DFT results

When the recoil ejection of Br from the surface of initially clean Mo(110) with 3.6 Br atoms added per nm² (outermost Br atom with 3 Br-Mo bonds to the surface, 4.458 eV recoil along the outward surface normal, 0.84 nm² cell, 0 K, single trajectory) is calculated with r²SCAN molecular dynamics, the rise of the Br (at 16.5 fs) is 0.53 Å, the rise of the Br (at 35.34 fs) is 1.06 Å, the rise of the Br (at 53.53 fs) is 1.50 Å, the rise of the Br (at 79.4 fs) is 2.03 Å, the rise of the Br (at 110.61 fs) is 2.57 Å and the rise of the Br (at 140.23 fs) is 3.00 Å.